Calculated properties

[HSE06] Ti3SiO8 [Cm], neutral Ti interstitial, 36-atom cell: computed largest energy gap near the Fermi level = 2.814 eV, computed highest occupied to lowest unoccupied eigenvalue gap = 0.582 eV, net μ_spin per cell = 2 Bohr magnetons, maximum atom-resolved spin moment = 1.041 Bohr magnetons